Computed values

| Formula | Symmetry | Case | Theory | Remark | Result |
|---|---|---|---|---|---|
| Ni2 P1 Sn1 | Pnma | crystal structure from r²SCAN, cell edges b, c, a in order of increasing length | r²SCAN | - | ρ₀λ product along a (constant mean free path approximation) 19.5 ×10⁻¹⁶ Ω m²; ρλ along the b axis at constant λ 9.57 ×10⁻¹⁶ Ω m²; c-axis ρ₀λ figure of merit in the constant-mean-free-path approximation 25.0 ×10⁻¹⁶ Ω m²; ρλ product (constant mean free path, from the direction-averaged conductivity) 15.3 ×10⁻¹⁶ Ω m² |
| LuAg2 | I4/mmm | r2SCAN structure | LAK | - | ρ₀λ product along a (constant mean free path approximation) 16.2 ×10⁻¹⁶ Ω m²; c-axis ρ₀λ figure of merit in the constant-mean-free-path approximation 15.9 ×10⁻¹⁶ Ω m²; ρλ product (constant mean free path, from the direction-averaged conductivity) 16.1 ×10⁻¹⁶ Ω m² |
| P3 Pd7 | R-3 | r2SCAN lattice parameters and atomic positions | HSE06 | - | ρ₀λ product along a (constant mean free path approximation) 24.0 ×10⁻¹⁶ Ω m²; c-axis ρ₀λ figure of merit in the constant-mean-free-path approximation 19.7 ×10⁻¹⁶ Ω m²; ρλ product (constant mean free path, from the direction-averaged conductivity) 22.4 ×10⁻¹⁶ Ω m² |
| La1 Rh3 Si2 | P6/mmm | - | HSE06 | not checked against measurements; the lattice has imaginary phonons at 295 K in one or more functionals | ρ₀λ product along a (constant mean free path approximation) 45.9 ×10⁻¹⁶ Ω m²; c-axis ρ₀λ figure of merit in the constant-mean-free-path approximation 8.75 ×10⁻¹⁶ Ω m²; ρλ averaged over directions at constant λ 19.0 ×10⁻¹⁶ Ω m² |
| La2 Ni2 Zn1 | Immm | r²SCAN geometry, a < b < c setting | PBEsol | - | ρ₀λ product along a (constant mean free path approximation) 12.7 ×10⁻¹⁶ Ω m²; ρλ along the b axis at constant λ 13.7 ×10⁻¹⁶ Ω m²; c-axis ρ₀λ figure of merit in the constant-mean-free-path approximation 21.8 ×10⁻¹⁶ Ω m²; ρλ product (constant mean free path, from the direction-averaged conductivity) 15.2 ×10⁻¹⁶ Ω m² |
| PtGa | P213 | r2SCAN structure | LAK | - | ρ₀ × λ, isotropic constant electron mean free path 27.4 ×10⁻¹⁶ Ω m² |
| α-divanadium carbide | - | relaxed using the r2SCAN functional, a the shortest axis and b the longest | LAK | - | ρ₀λ product along a (constant mean free path approximation) 18.1 ×10⁻¹⁶ Ω m²; ρλ along the b axis at constant λ 28.8 ×10⁻¹⁶ Ω m²; c-axis ρ₀λ figure of merit in the constant-mean-free-path approximation 17.4 ×10⁻¹⁶ Ω m²; ρλ product (constant mean free path, from the direction-averaged conductivity) 20.4 ×10⁻¹⁶ Ω m² |
| titanium mononitride | - | r2SCAN lattice parameters and atomic positions | HSE06 | - | ρ₀ × λ, isotropic constant electron mean free path 5.98 ×10⁻¹⁶ Ω m² |
| fluorite-type PtGa2 | Fm-3m | r2SCAN structure | PBEsol | - | ρ₀ × λ, isotropic constant electron mean free path 8.12 ×10⁻¹⁶ Ω m² |
| Au2 Ga2 In1 | P63/mmc | - | PBEsol | not checked against measurements | ρ₀λ product along a (constant mean free path approximation) 10.2 ×10⁻¹⁶ Ω m²; c-axis ρ₀λ figure of merit in the constant-mean-free-path approximation 17.8 ×10⁻¹⁶ Ω m²; ρλ averaged over directions at constant λ 11.9 ×10⁻¹⁶ Ω m² |
| Pt8 Ti1 | I4/mmm | - | PBEsol | not checked against measurements | ρ₀λ product along a (constant mean free path approximation) 7.65 ×10⁻¹⁶ Ω m²; c-axis ρ₀λ figure of merit in the constant-mean-free-path approximation 6.83 ×10⁻¹⁶ Ω m²; ρλ averaged over directions at constant λ 7.36 ×10⁻¹⁶ Ω m² |
| B1 lutetium monosulfide | - | - | r²SCAN with spin–orbit coupling | not checked against measurements; the phonons aren't converged | ρ₀ × λ, isotropic constant electron mean free path 9.50 ×10⁻¹⁶ Ω m² |
| delta-TaN | Fm-3m | - | HSE06 | not checked against measurements; the lattice has imaginary phonons at 295 K in one or more functionals | ρ₀ × λ, isotropic constant electron mean free path 4.62 ×10⁻¹⁶ Ω m² |
| Br1 C1 Y1 | C2/m | r²SCAN meta-GGA geometry, axes labelled c, a, b from longest to shortest | HSE06 | without dispersion, so weakly bound layers or chains may lie too far apart | ρλ product (constant mean free path, from the direction-averaged conductivity) 27.6 ×10⁻¹⁶ Ω m² |
| C2 Co1 Y1 | Amm2 | r²SCAN geometry, a < b < c setting | HSE06 | - | ρ₀λ product along a (constant mean free path approximation) 36.7 ×10⁻¹⁶ Ω m²; ρλ along the b axis at constant λ 44.7 ×10⁻¹⁶ Ω m²; c-axis ρ₀λ figure of merit in the constant-mean-free-path approximation 51.7 ×10⁻¹⁶ Ω m²; ρλ product (constant mean free path, from the direction-averaged conductivity) 43.5 ×10⁻¹⁶ Ω m² |
| La1 Pd2 Sb2 | P4/nmm | r2SCAN lattice parameters and atomic positions | PBEsol | - | ρ₀λ product along a (constant mean free path approximation) 18.5 ×10⁻¹⁶ Ω m²; c-axis ρ₀λ figure of merit in the constant-mean-free-path approximation 33.2 ×10⁻¹⁶ Ω m²; ρλ product (constant mean free path, from the direction-averaged conductivity) 21.7 ×10⁻¹⁶ Ω m² |
| Lu1 Pd2 Si2 | I4/mmm | - | PBEsol | not checked against measurements | ρ₀λ product along a (constant mean free path approximation) 14.0 ×10⁻¹⁶ Ω m²; c-axis ρ₀λ figure of merit in the constant-mean-free-path approximation 7.34 ×10⁻¹⁶ Ω m²; ρλ averaged over directions at constant λ 10.8 ×10⁻¹⁶ Ω m² |
| B2 Ca1 Ir2 | Fddd | r²SCAN geometry, a < b < c setting | HSE06 | - | ρ₀λ product along a (constant mean free path approximation) 60.8 ×10⁻¹⁶ Ω m²; ρλ along the b axis at constant λ 34.4 ×10⁻¹⁶ Ω m²; c-axis ρ₀λ figure of merit in the constant-mean-free-path approximation 76.5 ×10⁻¹⁶ Ω m²; ρλ product (constant mean free path, from the direction-averaged conductivity) 51.2 ×10⁻¹⁶ Ω m² |
| Au4 In6 K1 | P-6m2 | r2SCAN lattice parameters and atomic positions | r²SCAN | - | ρ₀λ product along a (constant mean free path approximation) 21.6 ×10⁻¹⁶ Ω m²; c-axis ρ₀λ figure of merit in the constant-mean-free-path approximation 13.3 ×10⁻¹⁶ Ω m²; ρλ product (constant mean free path, from the direction-averaged conductivity) 17.8 ×10⁻¹⁶ Ω m² |
| γ-titanium monohydride | P42/mmc | r2SCAN lattice parameters and atomic positions | HSE06 | the lattice has imaginary phonons at 295 K in one or more functionals | ρ₀λ product along a (constant mean free path approximation) 32.1 ×10⁻¹⁶ Ω m²; c-axis ρ₀λ figure of merit in the constant-mean-free-path approximation 10.4 ×10⁻¹⁶ Ω m²; ρλ product (constant mean free path, from the direction-averaged conductivity) 18.9 ×10⁻¹⁶ Ω m² |
| sodium thallide | Fd-3m | r2SCAN lattice parameters and atomic positions | r²SCAN with spin–orbit coupling | the lattice has imaginary phonons at 295 K in one or more functionals | ρ₀ × λ, isotropic constant electron mean free path 77.7 ×10⁻¹⁶ Ω m² |
| Au2HfAl | Fm-3m | r2SCAN structure | HSE06 | the lattice has imaginary phonons at 295 K in one or more functionals | ρ₀ × λ, isotropic constant electron mean free path 13.6 ×10⁻¹⁶ Ω m² |
| Cu4 La1 P3 | P4/nmm | r2SCAN lattice parameters and atomic positions | PBEsol | - | ρ₀λ product along a (constant mean free path approximation) 28.8 ×10⁻¹⁶ Ω m²; c-axis ρ₀λ figure of merit in the constant-mean-free-path approximation 34.8 ×10⁻¹⁶ Ω m²; ρλ product (constant mean free path, from the direction-averaged conductivity) 30.5 ×10⁻¹⁶ Ω m² |
| β-MgPd3 | Pm-3m | r2SCAN lattice parameters and atomic positions | LAK | - | ρ₀ × λ, isotropic constant electron mean free path 8.62 ×10⁻¹⁶ Ω m² |